First-principles data

We ran r2SCAN ΔSCF on a Te vacancy neighboring Na substituting for Cd in zincblende CdTe (F-43m, cubic) (charge +1, atom: Cd with 3 Te at 2.76 Å, 3.6 Å from the defect) (remark: such values missed their lab check, which had only other elements) and found that its Cd 3d binding energy shift with respect to the pristine bulk is 0.77 eV, its initial-state component of the cadmium 3d XPS chemical shift, referenced to the defect-free host is 0.70 eV and its screening contribution to the Cd 3d binding-energy shift with respect to the pristine crystal is 0.07 eV.